First-principles data

Formula, Space group, System, Functional, Remark, Result
La2ScAlO6, "I4/m, No. 87", -, DFT-PBEsol, -, calculated energy gap 3.5 eV
HfWN2, P-6m2, "(11-20) surface, 7.4 Å film", DFT-PBE, -, mean nearest-neighbour distance 2.123 Å; film thickness t from the outermost nuclear positions 6.057 Å; shortest interatomic distance 2.008 Å
Cu2HgSiSe4, "I-4, No. 82", "Ge replacing Si (GeSi), substituted fraction x = 1/4", DFT (LDA), doubtful: it includes the strain energy of another functional's geometry, substitutional energy 0.4 eV
In5GaN6, "P31m, No. 157", "Mg replacing In (MgIn) (site 2 of 2), substituted fraction x = 1/15", DFT-PBEsol, -, substitutional energy -0.1 eV
ZrPCl, "P3m1, No. 156", "free-standing 2D crystal, 2L", HSE06@PBE, doubtful, electron affinity χ 3.3 eV
PbGeSi4, "P3m1, No. 156", -, DFT (LDA), -, density of states within about 0.4 eV of the Fermi energy 0.130 states/eV per atom
Si4GeC3, "P-43m, No. 215", -, PET-MAD-S 1.6 (machine-learned potential), -, highest Γ-point phonon frequency of the simulation cell 704.2 cm^-1; excess enthalpy over a mechanical mixture of F-43m SiGe and F-43m SiC 417.4 meV per atom
YAl3PN3, "Cm, No. 8", -, vdW-DF-C09, -, formation energy from the elements -1.4 eV atom⁻¹
ZrSnSe4, "C2/m, No. 12", -, DFT (LDA), -, density of states within about 0.4 eV of the Fermi energy 0.287 states/eV per atom
Ti2CN, R-3m, "O substituting for C, 25% O", DFT (LDA), -, density of states within about 0.4 eV of the Fermi energy 0.326 states/eV per atom
InBP2, "R3m, No. 160", "Pb replacing In (PbIn), substituted fraction x = 1/7", DFT-PBEsol, -, a-axis lattice constant 3.591 Å; lattice parameter c 19.19 Å; average distance from the impurity site to the 4 nearest atoms 2.595 Å; change in average atomic volume -0.021 %
In3GaSe4, "Pm, No. 6", -, PBE+D3(BJ), doubtful: the gap is so narrow that the bands may be inverted, effective mass of electrons 0.07 m0
HfTi2NiSi4, "Pm, No. 6", -, PET-OMat-S (machine-learned potential), -, Hill-averaged shear modulus G_H 47.76 GPa; Young's modulus (Voigt–Reuss–Hill average) 125.9 GPa; highest Γ-point phonon frequency of the simulation cell 455.4 cm^-1; excess enthalpy over a mechanical mixture of Pm Ti3NiSi4 and Pm Hf3NiSi4 30.25 meV per atom; ν_H 0.318; longitudinal wave velocity of the polycrystalline aggregate 5.453 km s⁻¹
Sn4Se3S5, "Cm, No. 8", -, PBE+D3(BJ), -, formation energy from the elements -0.5 eV atom⁻¹
BiSbTe3, "R3m, No. 160", "free-standing 2D crystal, 1-layer slab", PBE+D3(BJ), -, cleavage energy 0.5 J/m^2
fluorite-type PtAl2, Fm-3m, "(111) surface, 10.2 Å film", RPBE, -, electron work function 4.1 eV